Simulation summary

Formula  Symmetry  System  Functional  Remark  Result
gaseous MoCp(CO)  -  name: carbonyl(cyclopentadienyl)molybdenum  r2SCAN-D4//ωB97X-D3(BJ)  a ground state's spin is unsure  AEA 0.90 eV
adsorbed F atom on the Al-terminated Al3Ta(110) surface precovered with 2.9 C2H5/nm²  -  1.4 nm² cell  r2SCAN+rVV10//rev-vdW-DF2  the same calculation in rev-vdW-DF2 missed its lab check on clean surfaces  adsorption energy E_ads (negative = bound) -5.26 eV; ΔE_ads relative to the clean surface (positive = weaker adsorption) 0.16 eV
(21-31) TB in h.c.p. Zr  -  -  r2SCAN  r2SCAN puts another bulk phase lower; may depend on the cell's size; the boundary is a wide layer  radius of the largest interstitial hole, to the nearest nucleus 2.26 angstrom
bare Si(100), with buckled dimers (p(2×2))  -  Cl atom (in Cl2Nb; bonded to Nb; one of 2 alike) of reacted NbCl5 (split into Cl2Nb (on Si) and 3 × Cl (on Si)), coverage 0.85 per nm²  HSE06 ΔSCF on r2SCAN+rVV10 geometries  not checked against measurements; other products may be lower; less sure, as electrons probably drifted into a level that the hole pulls down  Cl 2p3/2 core-level shift vs. the mean of the 5 Cl atoms bonded to Nb in gas-phase NbCl5 -2.06 eV
Li-Y co-doped wurtzite ZnO with 4.17% Li and 4.17% Y on the cation sites  -  stress-free, one quasi-random Zn44Li2Y2O48 cell, uniform polarization reversal through the layered hexagonal structure  LDA  not checked against measurements  barrier height for polarization switching 99.8 meV per formula unit; relative energy of the reversed state (initial state = 0, dopants not redistributed) -0.4 meV per formula unit; c-axis spontaneous polarization, half the polarization change on switching 84.5 μC/cm²
gaseous BH2(iPr)  -  name: isopropylborane  G0W0@ωB97X-D3(BJ)//ωB97X-D3(BJ)  -  ionization energy of occupied level 7, counted from the highest, degenerate levels grouped 16.8 eV; ionization energy of occupied level 8, counted from the highest, degenerate levels grouped 20.0 eV
amorphous InGaZnO4 (a-InGaZnO4)  -  O atom (of a hydroxyl; neighbours Zn at 2.03 Å (which has 4 O), Zn at 2.07 Å (5 O), In at 2.35 Å (6 O); H at 0.970 Å; 0.97 Å from the defect) at interstitial H (charge +1; as a hydroxyl; nearest metals In at 2.5 Å, Zn at 2.5 Å, Zn at 2.5 Å, Ga at 2.8 Å and Zn at 3.1 Å)  r2SCAN with half a core hole  such values missed their lab check; a learned potential made the glass  oxygen K-edge absorption threshold shift ΔE relative to the same atom in the absence of the defect 2.55 eV; change in oxygen K-edge X-ray absorption centroid energy from that of the same atom without the defect 1.29 eV
amorphous HfO2 with 6.7 OH per nm²  -  surface O atom (bonded to Hf, and to Si of the adsorbate; 0.2 Å above the adsorbate-free surface's top heavy atom) beside reacted SiBr4 (split into Br3Si (on O) and Br (on Hf)), coverage 0.84 per nm²  PBEsol ΔSCF on r2SCAN+rVV10 geometries  its lab check passed, but had no case like this; one small patch, and a learned potential made the glass; other products may be lower  O 1s binding energy (referenced to the vacuum level of the adsorbate-free surface, calibrated to one measured line) 535.31 eV; XPS chemical shift of O 1s from the substrate component 0.80 eV
bixbyite indium oxide  -  (Ga_In–N_O) defect complex, charge +2, spin 1/2, on the In site with 6 O at a mean 2.19 Å, about C1 symmetry, nucleus: N with 1 O at 1.36 Å, 1 Ga at 1.92 Å and 1 In at 2.54 Å, part of the defect and with the most spin  HSE06  -  ¹⁴N HFC principal value Aii (lowest in magnitude) -3.07 MHz; ¹⁴N principal hyperfine coupling constant (middle by magnitude) -6.33 MHz; largest-magnitude principal component of the nitrogen-14 hyperfine interaction 103 MHz; core-polarization contribution to the ¹⁴N isotropic hyperfine coupling constant -36.3 MHz
amorphous SiO2 with 4.1 F per nm²  -  N atom (bonded to 2 C and Mo, and to Si of the surface) of intact adsorbed Mo(NtBu)2(NMe2)2, coverage 0.69 per nm²  r2SCAN ΔSCF on r2SCAN+rVV10 geometries  its lab check passed, but had no case like this; one small patch, and a learned potential made the glass; the surface is metastable, as it has a lower form  N 1s binding energy (referenced to the vacuum level of the adsorbate-free surface, calibrated to one measured line) 404.89 eV
Ge(100)-(2×1), with one H on each dimer atom  -  etch step I(g) → I (on its neighbour Ge), with the surface's Ge-Ge (the named bond) parted, and Ge-H formed (the first reaction of I• near the Ge-Ge dimer bond of (*Ge)2(*GeH)GeI), 1.28 nm² cell  r2SCAN+rVV10  not checked against measurements; its electronic state is in doubt; without the halogen atom's spin-orbit coupling  reaction energy from the separated reactants to the product -1.16 eV
TiAlN2  I41/amd  Os migration by the interstitial mechanism, an ordered alloy  r2SCAN  -  QB(Os, TS) from Bader charge analysis -0.36 e; local magnetic moment on Os in the transition state 0.02 μB; defect relaxation volume in the saddle-point configuration 29.6 Å³; minimum Os-N distance at the transition state 1.92 angstrom; minimum Os-Ti distance at the transition state 2.03 angstrom; minimum Os-Al distance at the transition state 2.20 angstrom
CdTe  F-43m  in shear on (110) along [1-10], other stresses relaxed  r2SCAN  -  normal strain εn across the shear plane at γ = 1.4% 0.0 %; normal strain εn across the shear plane at γ = 3.5% -0.1 %; normal strain εn across the shear plane at γ = 7% -0.3 %; normal strain εn across the shear plane at γ = 10.5% -0.7 %; normal strain εn across the shear plane at γ = 14% -1.3 %; normal strain εn across the shear plane at γ = 17.5% -2.0 %
clean TiN(100) surface  -  W atom (in F4W; bonded to 4 F, and to N and 2 Ti of the surface) of the adsorbed product of the step WF5* → WF4* + F* (earlier: WF6 dissociates at its bond to F), coverage 0.86 per nm²  RPBE ΔSCF on r2SCAN+rVV10 geometries  its lab check passed, but had no case like this; its calibration, in a metal, may not carry over; the product may have lower forms; less sure for a transition metal in a compound  EB(W 4f7/2) (EF = 0, calibrated to one experimental line) 32.23 eV
zero-bias junction of FE Hf0.5Zr0.5O2(001) (Pca2_1) with N-terminated HfN(111) on both sides  -  8 cation planes thick, ordered alloy, rock-salt HfN strained to fit the film, abrupt single-domain model, polarization counted from cubic fluorite  PBEsol on r2SCAN+rVV10 geometries  not checked against measurements; the electrode is strained by up to 5.3%; an electrode reconstructed; sensitive to spin  normal component of the electric field within the film (negative if directed against the polarisation) -3.6 MV/cm
amorphous In-Zn-O with In:Zn = 2:1  -  O atom (bonded to 3 In and 1 Zn at 1.93 to 2.27 Å), defect-free, quenched sample 4  LAK on r2SCAN geometries  such values missed their lab check; a learned potential made the glass  ¹⁷O NMR quadrupolar coupling parameter C_Q -2.50 MHz
Cl on O's site in amorphous In-Ga-Zn oxide (In:Ga:Zn = 4:1:1)  -  -  r2SCAN  a learned potential made the glass; not checked against measurements; the sites that gave a value needn't be typical  std. dev. of ΔEr among sites (O vacancy filling, reactant ½Cl2, charge state +2 to +1, Fermi level at the CB minimum) 0.61 eV
amorphous In-Ga-Zn oxide (In:Ga:Zn = 3:1:1)  -  In atom (bonded to 5 O and 1 H; to 5 O without the defect; 2.22 Å from the defect) at an O vacancy with one H 2.9 Å away (charge -1; as H on metal; the missing O was bonded to 2 In, 1 Ga and 1 Zn; the metals nearest to the vacant site are Ga at 1.4 Å, In at 2.0 Å, In at 2.2 Å, Zn at 2.4 Å and Ga at 3.2 Å)  r2SCAN  not checked against measurements; a learned potential made the glass; the structure isn't a minimum in HSE06; it may ionize in a larger cell; metals trap two of the electrons, and in HSE06 such forms are almost never as stable as charge +1; without the cell's charged background, about 0.2 eV higher per unit of positive charge; with the core hole its sign may differ  In 1s XPS binding energy shift (initial-state approximation) referenced to the mean of all In sites in the defect-free film -0.02 eV; In 1s binding energy shift in the initial-state approximation, relative to the same atom without the defect 0.04 eV
Hf_Mo + H adatom pair in a suspended 2H-MoSe2 monolayer  -  -  rev-vdW-DF2  -  most stable charge state for EF at midgap -1 e
hydroxylated rutile SnO2(110), with 4.7 terminal OH and 4.7 bridging OH per nm²  -  reaction O-SnI3* + H2O → O-SnI2(OH)* + HI (co-reactant's ligand exchange; following O-H* + SnI4 → O-SnI3* + HI; the grafted Sn is bonded to one O and one OH of the surface), 1.29 nm² cell  transition-state theory on r2SCAN+rVV10  this method missed its lab check on barriers; sensitive to the slab's thickness; the products lie above the transition state; the saddle may be that of another motion  decadic logarithm of the rate of passage over the barrier (s⁻¹ per empty site) starting from gas at 1 Torr and 100 °C -2.4; decadic logarithm of the rate of passage over the barrier (s⁻¹ per empty site) starting from gas at 1 Torr and 200 °C -1.2; decadic logarithm of the rate of passage over the barrier (s⁻¹ per empty site) starting from gas at 1 Torr and 300 °C -0.4; decadic logarithm of the rate of passage over the barrier (s⁻¹ per empty site) starting from gas at 1 Torr and 400 °C 0.2; log10 surface reaction rate constant (s⁻¹, from the adsorbed state, 100 °C) -0.5; log10 surface reaction rate constant (s⁻¹, from the adsorbed state, 200 °C) 2.6
adsorbate-free Rh(111)  -  band of the C-H stretch of CH3 bonded to N (the lower in wavenumber of 2 such; 2 modes per cell) at the reacting site before the step NMe2* + H* → HNMe2 (earlier: HNMe2 dissociates at a bond to H), 1.0 nm² cell  PBEsol  not checked against measurements  IIR per cell (E ⊥ surface) 5.0 km/mol
AlSb (F-43m) with Ge on 6.25% of the Sb sites (1.1×10²¹ cm⁻³)  -  periodic array of neutral dopants, at the undoped r2SCAN+rVV10 lattice, no spin-orbit coupling  LAK on r2SCAN geometries  the same calculation in HSE06 missed its lab check  computed doping-induced band gap change between the host-like band edges -0.047 eV
a-InGaZnO (In:Ga:Zn = 2:1:3)  -  O atom (bonded to 1 In and 3 Zn; 3.29 Å from the defect) at an O vacancy holding one H (charge +1; as H on metal; the missing O was bonded to 4 In; nearest metals In at 2.1 Å, In at 2.2 Å, In at 2.4 Å, In at 2.7 Å and Zn at 3.0 Å)  HSE06 on r2SCAN geometries  such values missed their lab check; a learned potential made the glass  ¹⁷O NMR quadrupolar coupling parameter C_Q -4.01 MHz
beta-gallium oxide  C2/m, no. 12  (In_Ga–Li_Ga) defect complex, charge -1, spin 1/2, on the Ga site with 4 O at a mean 1.84 Å and the Ga site with 6 O at a mean 2.00 Å, about C1 symmetry, nucleus: O with 3 Ga at 1.85 to 1.95 Å, 2.76 Å from the atom with the most spin  PBEsol on HSE06 geometries  -  ¹⁷O Fermi contact term 0.96 MHz; A_dip(¹⁷O) (A∥ = A_iso + 2A_dip) -2.36 MHz; e²qQ/h for ¹⁷O 7.03 MHz; atomic spin population (Voronoi partitioning) 0.012 electrons